First-principles data

compound	symmetry	case	functional	result
LaSi2NbO8	I-4m2	(100) surface plane, thickness t = 10.3 Å	PBEsol	mean distance to the nearest neighbour 1.729 Å; distance between the film's outermost nuclei 9.223 Å; shortest distance between two atoms 1.589 Å
CdInAlO4	R3m	(11-20) surface, 5.0 Å film	PBE	mean distance to the nearest neighbour 1.955 Å; distance between the film's outermost nuclei 3.940 Å; shortest distance between two atoms 1.776 Å
MnSiSb2	P3m1	(11-20) surface, 4.0 Å film	PBEsol	mean distance to the nearest neighbour 2.548 Å; distance between the film's outermost nuclei 3.047 Å; shortest distance between two atoms 2.504 Å
Li2MgZrO4	I-4m2	(100) surface plane, thickness t = 6.3 Å	r2SCAN	mean distance to the nearest neighbour 2.045 Å; distance between the film's outermost nuclei 4.446 Å; shortest distance between two atoms 1.969 Å
ordered Sc0.6Ga0.4N	I4/mmm	(110) surface plane, thickness t = 4.4 Å	PBEsol	mean distance to the nearest neighbour 2.093 Å; distance between the film's outermost nuclei 2.201 Å; shortest distance between two atoms 2.021 Å
GeBiInTe4	R3m	isolated sheet, 1L	rVV10	mean distance to the nearest neighbour 3.024 Å; height between the outermost atoms 10.90 Å; lattice constant a 4.362 Å
Sn3SeTe2	P-3m1	(10-10) surface plane, thickness t = 7.6 Å	PBEsol	mean distance to the nearest neighbour 2.875 Å; distance between the film's outermost nuclei 7.113 Å; shortest distance between two atoms 2.774 Å
PbO	P4/nmm	isolated sheet, 1L	rVV10	mean distance to the nearest neighbour 2.359 Å; height between the outermost atoms 2.436 Å; lattice constant a 4.040 Å
ordered Ta0.5Nb0.5C	P-6m2	(11-20) surface plane, thickness t = 5.5 Å	LDA	mean distance to the nearest neighbour 2.061 Å; distance between the film's outermost nuclei 4.095 Å; shortest distance between two atoms 2.016 Å
Cd4S3Te	R-3m	(11-20) surface, 5.8 Å film	r2SCAN	mean distance to the nearest neighbour 2.708 Å; distance between the film's outermost nuclei 4.402 Å; shortest distance between two atoms 2.643 Å
ZrO2	-	(010) film, about 8 Å thick, with W for the outermost Zr	PBE	mean distance to the nearest neighbour 1.974 Å; height between the outermost atoms 6.344 Å; distance from a replaced site to the nearest atom of the rest of the film 1.814 Å
theta-TaN	-	(11-20) surface plane, thickness t = 7.3 Å	PBEsol	mean distance to the nearest neighbour 2.134 Å; distance between the film's outermost nuclei 5.671 Å; shortest distance between two atoms 2.048 Å